{"formula": "a-SiO₂ slab with 4.1 surface OH per nm²", "case": "reaction O-[C8H11O2Si]* + MoCl5 → O-MoCl4* + [C8H11O2Si]Cl at a full inhibitor layer of trimethoxy(phenyl)silane (bound by SiPh(OMe)3 + H* → SiC8H11O2* + CH4O; 2.1 per nm²), 1.45 nm² cell", "xc": "rev-vdW-DF2//r2SCAN+rVV10", "remark": "not checked against measurements; an unconfirmed saddle; one patch of a glass that a learned potential made; the slab has a lower form", "ΔE‡ relative to the separated reactants [eV]": 1.58, "ETS − EIS, with the adsorbed state as initial state (IS) [eV]": 2.15}
{"formula": "amorphous Si₃N₄ with 4.3 NH₂ and 4.3 NH per 100 Å² of surface", "case": "reaction Mo(CO)6 → MoC6O6(NH2)* (in which the surface's Si-N bond parts, with what it took from the surface in brackets) at a full inhibitor layer of benzotriazole (bound by benzotriazole + NH2* → C6H4N3* + NH3; 3.4 per nm²), less one molecule per cell,, 1.16 nm² cell", "xc": "ωB97M-V//r2SCAN+rVV10", "remark": "not checked against measurements; from a constrained structure, not a true saddle; its edge-sharing tetrahedra may be unusually reactive; one patch of a glass that a learned potential made; the slab has a lower form", "ΔE‡ relative to the separated reactants [eV]": 3.18, "ETS − EIS, with the adsorbed state as initial state (IS) [eV]": 3.96, "inhibitor-induced shift in transition-state energy (inhibited minus uninhibited surface, each at its best site) [eV]": 2.02}
{"formula": "bare Ru(0001)", "case": "reaction Ta(NMe2)5 → Ta(NMe2)4* + NMe2* (Ta(NMe2)5 = pentakis(dimethylamido)tantalum) at a full inhibitor layer of (dimethylamino)trimethylsilane (bound by SiMe3(NMe2) → SiC5H14N* + ½ H2; 1.9 per nm²), less one molecule per cell,, 1.57 nm² cell", "xc": "optB88-vdW//r2SCAN+rVV10", "remark": "not checked against measurements; an unconfirmed saddle", "ΔE‡ relative to the separated reactants [eV]": -0.31, "ETS − EIS, with the adsorbed state as initial state (IS) [eV]": 1.25, "inhibitor-induced shift in transition-state energy (inhibited minus uninhibited surface, each at its best site) [eV]": 1.23}